Calculated properties

crystal & space group & system & theory & remark & result \\
\hline
OH-terminated 4H-SiC(0001), one OH per outermost Si atom & - & ordered monolayer of the silanetriol C2H8O3Si (O-H* + R-Si(OH)3 → O-Si(OH)2R* + H2O, R = ethyl), Γ = 4.88 molecules nm⁻², 2/cell & BEEF-vdW on rev-vdW-DF2 geometries & not checked against measurements; on the hexagonally stacked one of this polytype's two terraces; the silanes aren't cross-linked & average reaction energy per adsorbate (uncoated surface and gas as reference, negative = favourable) 0.59 eV \\
cubic Y2O3 & Ia-3 & F substituting for O adjacent to Hf substituting for Y, charge -1, spin 1/2, on the Y site with 6 O at a mean 2.28 Å, about C1 symmetry, nucleus: Y with 6 O at 2.24 to 2.38 Å, 3.71 Å from the atom with the most spin & HSE06 hybrid DFT & hardly checked against measurements for such a metal; the orbital term is left out, and may be large; the isotropic part lacks core polarization & ⁸⁹Y Fermi contact coupling a_iso -21.3 MHz; axial component b of the ⁸⁹Y hyperfine tensor (where A∥ = a + 2b) -2.93 MHz \\
short-circuited Mo(110)/Pca2_1-Hf0.5Zr0.5O2(001)/Mo(110) heterostructure & - & 8 cation planes thick, ordered alloy, bcc Mo strained to fit the film, single domain, polarization counted from cubic fluorite, with In in place of all the outermost cations and 1/2 O removed for each outermost cation at its top interface, polarized toward the top interface, at the interface that the polarization points away from & r2SCAN+rVV10 & not checked against measurements; an interface reacted & film–electrode spacing, measured from the outermost cations to the first electrode plane 2.81 Å; rumpling of the electrode's first atomic plane 0.28 Å; electrode Bader charge (half nearest the interface) 3.16 e/nm²; mean Bader charge on the outermost oxygen atoms of the film -1.24 e; maximum height of the film's O atoms above its outermost cation plane 1.49 Å \\
ZnEt2 adsorbed on a free monolayer of MoSe2 & - & coverage 0.66 per nm², intact & r2SCAN+rVV10 & - & substrate deformation energy E_def,sub 0.00 eV; adsorbate distortion energy 0.01 eV; E_int between the deformed adsorbate and surface -0.52 eV; nonlocal dispersion component of E_ads -0.36 eV \\
aqueous-phase Si–Br bond breaking induced by the HF2⁻ ion in Si(SiH3)3–Br (model cluster for halogen-etched silicon) & - & associative path, 1 extra explicit water, 1 M etchant & ωB97M-V/SMD//B3LYP-D4 & this method missed its lab check; with so few waters the separated reactants lie too high, so the etchant seems too reactive & free energy of the pre-reaction complex with respect to the isolated reactants at 25 °C 29.5 kJ/mol; ΔG(INT) vs. separated reactants (adduct, 25 °C) -15.3 kJ/mol; ΔGPC relative to isolated reactants (T = 25 °C) -34.1 kJ/mol \\
cubic ordered Ga0.75Al0.25P & P-43m & Zr substituting for Al, alloy with an ordered atomic arrangement & r2SCAN meta-GGA & - & closest zirconium–phosphorus distance, charge state 0 2.53 Å; Δr(Zr) from the lattice site, q = 0 0.01 Å; closest zirconium–phosphorus distance, charge state -1 2.53 Å; Δr(Zr) from the lattice site, q = -1 0.01 Å \\
HF-modified H-Si(110) (originally one H on each top Si, 1.6 HF/nm² added) & - & recoil ejection of F from the surface, kick along the outward normal to the F atom, which has 1 F-Si bond to the surface and is outermost, 1.25 nm² cell at 0 K, one trajectory after a recoil of 5.33 eV, the departing fragment being the kicked atoms with any ligands that hung on them, less any that have broken away & r2SCAN molecular dynamics & may be off, as the trajectory didn't conserve energy well & kinetic energy of the departing fragment along the surface normal at t = 7.59 fs 4.16 eV; kinetic energy of the departing fragment along the surface normal at t = 16.38 fs 2.26 eV; kinetic energy of the departing fragment along the surface normal at t = 31.38 fs 0.27 eV; kinetic energy of the departing fragment along the surface normal at t = 62.88 fs 1.04 eV; kinetic energy of the departing fragment along the surface normal at t = 109.38 fs 0.82 eV; kinetic energy of the departing fragment along the surface normal at t = 158.88 fs 0.12 eV \\
a-In–Ga–Zn–O with cation ratio In:Ga:Zn = 3:1:1 & - & Zn atom (bonded to 4 O at 1.97 to 2.05 Å), quenched structure 5, no defects & r2SCAN with semicore states & such values missed their lab check; a learned potential made the glass & electric quadrupole interaction constant C_Q(⁶⁷Zn) 15.2 MHz \\
hexagonal Ti2AlN & P6_3/mmc & vacancy-assisted Ca migration, on the Al sublattice, in a pair with one Al vacancy & r2SCAN meta-GGA & - & Bader charge of Ca in the lowest-energy configuration 1.03 e; magnetic moment of the calcium atom in the minimum-energy configuration 0 μ_B; relaxation volume in the lowest-energy state 10.7 Å^3; shortest Ca-Ti distance in the lowest-energy state 2.65 Å; shortest Ca-Al distance in the lowest-energy state 2.90 Å \\
orthorhombic ordered Mg0.5Zn0.5O & Pmc2_1 & Gd substituting for Mg, ordered structure, atoms exchanged with the bulk elements & HSE06 hybrid DFT & the guest's 4f shell is frozen; not checked against measurements & ΔHf (EF = E_VBM + Eg/2) -1.97 eV; favored charge state for the Fermi level at the gap center 1 e; formation energy (charge +1, Fermi level at VBM) -3.90 eV \\
wurtzite AlN & - & Ti substituting for Al adjacent to Zr substituting for Al, charge q = 0, electron spin 1, symmetry ≈ Cs & PBEsol on HSE06 geometries & the ground state is unsure & total net spin on aluminum atoms 0.23 electrons; total net spin on nitrogen atoms 0.38 electrons; total net spin on titanium atoms 0.96 electrons; total net spin on zirconium atoms 0.43 electrons \\
C2H5 adsorbate on Ru(0001) predosed with 1.3 hfac per square nanometre & - & 1.59 nm² cell, hfac: hexafluoroacetylacetonate & optB88-vdW//rev-vdW-DF2 & the same calculation in rev-vdW-DF2 missed its lab check on clean surfaces; the clean surface's cell may differ in width & adsorption energy difference from the bare surface (positive if weaker) -0.18 eV \\
a-In–Ga–Zn–O with cation ratio In:Ga:Zn = 1:2:1 & - & O atom (bonded to 2 In, 1 Ga and 1 Zn; 3.73 Å from the defect) at interstitial H (charge -1; as a hydroxyl; nearest metals Ga at 2.3 Å, Ga at 2.3 Å, Zn at 2.8 Å, Zn at 3.0 Å and In at 3.0 Å) & r2SCAN meta-GGA & not checked against measurements; a learned potential made the glass; metals trap two of the electrons, and in HSE06 such forms are almost never as stable as charge +1; includes a lasting rearrangement of the glass; without the cell's charged background, about 0.2 eV higher per unit of positive charge; with the core hole its sign may differ & O 1s XPS binding energy shift (initial-state approximation) referenced to the mean of all O sites in the defect-free film 0.01 eV; O 1s binding energy shift without final-state effects, relative to the same atom in the absence of the defect 0.14 eV \\
substitutional S on the Si site near the Si(001) surface covered with Si4O5N2 & - & 2.9 Å on the silicon side of interface no. 1 & TASK & one site in one model; one charge is only metastable; the same calculation in HSE06 missed its lab check & Et − Ev (+2/+1), Si -0.04 eV \\
tetragonal ZrSiO4 & I4_1/amd & O vacancy adjacent to the H interstitial, charge 0, spin 1/2, about Cs symmetry, nucleus: H with 1 Si at 1.47 Å and 1 Zr at 2.36 Å, part of the defect, 2.81 Å from the atom with the most spin & PBEsol on HSE06 geometries & this charge is never the stable one & ¹H isotropic hyperfine coupling constant -2.22 MHz; axial component b of the ¹H hyperfine tensor (with A∥ = a + 2b) 10.4 MHz; local spin population from Voronoi analysis 0.140 electrons \\
monoclinic ZrO2 & P2_1/c & Ga substituting for Zr adjacent to an O vacancy, charge 0, spin 1/2, on the O site with 3 Zr at a mean 2.09 Å, about C1 symmetry, nucleus: Ga with 5 O at 1.91 to 2.10 Å, part of the defect, 4.29 Å from the atom with the most spin & r2SCAN on HSE06 geometries & this charge is never the stable one & ⁶⁹Ga quadrupolar coupling constant CQ 27.3 MHz; local spin population from Voronoi analysis 0.114 electrons \\
tetragonal HfSiO4 & I4_1/amd & F substituting for O adjacent to P substituting for Si, charge -1, spin 1/2, about C1 symmetry, nucleus: O with 1 P at 1.78 Å and 2 Hf at 2.04 to 2.08 Å, 1.78 Å from the atom with the most spin & HSE06 hybrid DFT & this charge is never the stable one & oxygen-17 hyperfine interaction tensor eigenvalue closest to zero -103 MHz; ¹⁷O principal hyperfine coupling constant (middle by magnitude) -104 MHz; oxygen-17 hyperfine interaction tensor eigenvalue farthest from zero -163 MHz; core spin-polarisation contribution to A_iso(¹⁷O) 14.5 MHz \\
gaseous Te(vinyl) & - & name: vinyltellurium & binary-encounter-Bethe (BEB) theory on Hartree-Fock orbitals with an ωB97M-V threshold & this method missed its lab check & peak total electron-impact ionisation cross-section 10.1 Å² \\
model 3 of the SiO2/Si(001) interface & - & Si atom (bonded to 1 H at 1.47 Å and 3 Si at 2.32 to 2.33 Å; bonded to the added H; 2.1 Å into the Si from the interface) at a Si vacancy with added 4 H (charge 0; 3.4 Å into the Si from the interface) in a stack & r2SCAN ΔSCF on HSE06 geometries & atoms' shifts narrowly missed their lab check; one small model of the interface; the frozen core made Si's shifts 12% too large in test molecules & Si 2p core-level shift relative to the mean binding energy inside defect-free Si -0.17 eV \\
β-Si3N4(10-10) with 4.5 × 10¹⁴ NH2/cm² and 4.5 × 10¹⁴ NH/cm² & - & etch step (*N)3Si(NH2) + HF(g) + NH3(g) → (*N)3SiF + NH3(g) + NH3(g) (HF replacing NH2, with NH3 as the proton's relay), simulation cell of 1.32 nm² & RPBE//r2SCAN+rVV10 & r2SCAN+rVV10 missed its lab check on barriers & activation barrier with respect to the path's initial configuration 0.78 eV \\
wurtzite GaN with As on 4.17% of the anion sites & - & stress-free, Ga48N46As2 cell & HSE06 hybrid DFT & not checked against measurements & kt^2 1.5 % \\
silicon vacancy close to the Si(111)/Si3N4 interface & - & 1.7 Å into Si from interface 1, 4-fold Si-coordinated site & HSE06 hybrid DFT & one site in one model; the defect moves or rebonds away from this site; this method missed its lab check & U_eff (q = +1) -0.74 eV; U_eff (q = 0) 2.88 eV; U_eff (q = -1) -1.10 eV \\
α-Al2O3 & R-3c & Y on Al's site next to Zn on Al's site, charge 0, spin 1/2, about C1 symmetry, nucleus: Zn with 5 O at 1.90 to 2.24 Å, part of the defect, 2.42 Å from the atom with the most spin & PBEsol on HSE06 geometries & the isotropic part lacks core polarization & ⁶⁷Zn Fermi contact parameter a -10.2 MHz; axial hyperfine parameter b(⁶⁷Zn) (where A∥ = a + 2b) -5.44 MHz \\
clean Mo(110) surface & - & Cl atom (bonded to Ta, and to 2 Mo of the surface; one of 2 alike) of intact adsorbed TaCl5, areal coverage of 0.89 per square nanometer & RPBE ΔSCF on r2SCAN+rVV10 geometries & not checked against measurements; at best metastable, as a reacted form is lower & ΔEB(Cl 2p3/2) + Φ(adsorbate-free surface), relative to the average over 5 Cl bonded to Ta in gaseous TaCl5 -2.22 eV \\